Calculated properties

| Crystal | Symmetry | Case | Theory | Remark | Result |
|---|---|---|---|---|---|
| the intermediate in the aqueous cleavage of the Si-H bond of Si(SiH3)(OH)2-H (a cluster model of silicon) by OH⁻ with N(CH3)4⁺ | - | 3 further explicit waters, etchant at 1 mol/L, its parts already together, associative path; at this point: adduct | B3LYP-D4/C-PCM | - | d(Si–H) for the bond to the leaving group 1.571 Å |
| reaction NiCp(NO)* → Ni(NO)* + (Cp)* on Al/Ni-terminated NiAl(110) precovered with 6.4 CH3 per nm² | - | 0.94 nm² of surface per periodic cell | harmonic transition-state theory on RPBE//rev-vdW-DF2 | a lower path may have been missed; only an estimate, as no saddle converged; may be too fast, as any rise to the separated fragments isn't counted | log10(s$_r$) at 300 °C, with s$_r$ the reactive sticking coefficient without blocking by the layer -22.7 |
| rocksalt-structured AlN with 16.7% of its cation sites taken by B and 16.7% by Lu | - | fully relaxed Al$_{32}$B$_8$Lu$_8$N$_{48}$ supercell, one special quasi-random structure | r2SCAN+rVV10 | not checked against measurements | lattice parameter a 4.229 Å |
| Si | - | substitutional Al neighboring substitutional Pt (AlSi–PtSi), spin state with total moment 0 μB for defect charge +1 and 1 μB for defect charge 0 | HISS | such barriers missed their lab check, and real ones can be far lower | non-radiative electron-capture barrier by Marcus theory, starting from charge state +1 1.04 eV; Marcus barrier for hole capture in charge state 0 0.09 eV |
| h-BN | No. 194 | Al substitutional on B neighboring N on the B site (AlB–NB), at the measured lattice, charge -1, spin 1/2, about C1 symmetry, nucleus: N with 2 B at 1.41 Å and 1 Al at 1.80 Å, 3.4 Å from the atom with the most spin | DD-PBE0 on HSE06 geometries | this charge is never the stable one; a lower, rearranged state exists | isotropic part of the nitrogen-14 hyperfine tensor 11.3 MHz; dipolar hyperfine coupling T of ¹⁴N (A∥ = A$_{iso}$ + 2T) 2.60 MHz; C$_Q$(¹⁴N) -2.57 MHz; atomic spin population (Voronoi partitioning) 0.049 electrons |
| Al$_2$SbAs | No. 115 | Li substitutional on Al (LiAl), alloy with ordered site occupancies | DD-RSH-CAM | spin-orbit coupling matters here, and is left out | ε(0/-) − E$_v$ 0.46 eV; E$_c$ − ε(0/-) 0.96 eV; ε(-/2-) − E$_v$ 0.77 eV; E$_c$ − ε(-/2-) 0.65 eV |
| Al | No. 225 | randomly distributed Mg_Al substitutional defects, defect-to-lattice-site ratio 5.8:100 | GGA-PBEsol | - | mass per unit volume 2.71 g/cc; volume change relative to the perfect crystal with the same number of lattice sites (uncertainty at least 0.5 percentage points) 1.5 % |
| AuAl2 | Fm-3m | free-standing 2.9 nm thick (100) film, 19 atomic layers, both faces Al-terminated, 300 K, current along [001] | RPBE on rescaled r2SCAN geometries | not checked against measurements | width-normalised ballistic conductance for a chemical potential shift of -0.2 eV 27.4 G₀/nm; width-normalised ballistic conductance for a chemical potential shift of -0.1 eV 27.5 G₀/nm; width-normalised ballistic conductance for a chemical potential shift of +0.1 eV 28.4 G₀/nm; width-normalised ballistic conductance for a chemical potential shift of +0.2 eV 26.1 G₀/nm |
| C diffusion along the coincidence interface of Cu(111) with bcc Ta(110) | - | surface cell ratio 14:10, misorientation 10.2°, Ta strain ε1 = 3.1%, ε2 = -2.7% | r²SCAN | this method missed its lab check; an idealized interface | ΔE$_{sub}$ of C relative to the most stable C state there 0.35 eV |
| polar orthorhombic (Pca21) Hf0.5Zr0.5O2 with Ca on 3.12% of the cation sites and W on 3.12% of the cation sites | - | stress-free, one quasi-random Hf15Zr15CaWO64 cell, uniform polarization reversal with oxygen crossing the cation planes, through Pbcm | r²SCAN | not checked against measurements | ferroelectric switching barrier 158.7 meV per formula unit; energy of the polarization-reversed state with respect to the starting state, for a fixed dopant arrangement 1.6 meV per formula unit; spontaneous polarization P$_s$ (half the switched charge along c) 69.6 μC/cm² |
| reaction Rh(EtCp)(CO)2(g) + 5/14 CH3CH(CH3)OH(g) → Rh(s) + 5/7 cyclo[C(CHCH3)CHCHCHCH](g) + 5/14 CH3C(CH2)OH(g) + 2 CH2CO(g) | - | - | CCSD(T) with measured sublimation enthalpies | - | 298 K reaction enthalpy 3.09 eV |
| α-quartz SiO$_2$ | - | F substitutional on O neighboring a Ge substitutional on Si (FO–GeSi), ground-state structure at each charge state q | r²SCAN | the supercell may bias an open shell's anisotropy; not checked against measurements | formation energy sensitivity to equibiaxial tensile strain in the (001) plane for the defect with charge 0, ∂E$_{form}$/∂ε -74 meV/%; minimum ∂E$_{form}$/∂ε over orientations, uniaxial tension along [100] with lateral relaxation, charge state 0 -46 meV/%; strain derivative of the defect formation energy for uniaxial stress along [100] (tensile strain positive), charge state 0, maximum over defect orientations -16 meV/% |
| clean Mo(110) surface | - | gain peak (mostly the antisymmetric deformation of CH3 bonded to C; the lower in wavenumber of 2 such) in the infrared difference spectrum (after less before, reacting groups only, field normal to the surface, 20 cm-1 line width) of the step SiH3(NiPr2) → SiH3* + NiPr2*, cell covering 1.1 square nanometres | r2SCAN+rVV10 | such values missed their lab check in r2SCAN+rVV10; the product may have lower forms | vibrational frequency in the harmonic approximation 1444 cm⁻¹ |
| normal Si-O bond in the near-interface region of SiO$_2$ on the polar faces of Al$_{0.25}$Ga$_{0.75}$N | - | 1.4 Å into the amorphous SiO2 from interface 2, the N face, (000-1), of Al0.25Ga0.75N against SiO2, total charge 0, reaction: Si-O + H2 → Si-H + H-O | r2SCAN+rVV10 | one path at one site in one model; the bonds that change differ from those named; not checked against measurements | TS energy referenced to the separated reactants, neutral site and gas-phase H$_2$ 2.85 eV |
| transition state of the gas-phase protolysis Rh(hfac)(CO)2 + HCOOH → Rh(HCOO)(CO)2 + Hhfac | - | singlet path; Hhfac: hexafluoroacetylacetone (enol), hfac: hexafluoroacetylacetonate | ωB97X-D3(BJ) | - | d(H–O) of the forming bond 1.13 Å; BO_Mayer(H–O) of the forming bond 0.66 |
| rearranged form of amorphous HfO2 with F, then modified (added HF: 1.7 per nm²) | - | recoil ejection of H2O from the surface, outward momentum normal to the surface imparted to the entire H$_2$O moiety, attached via 1 O–Hf bond with its O lying 0.58 Å beneath the topmost atom, 1.19 nm² simulation cell, 0 K | r2SCAN+rVV10 on r2SCAN geometries | not checked against measurements; a learned potential made the glass | E$_{removal}$ (neutral H$_2$O to infinite separation, unrelaxed) 1.91 eV |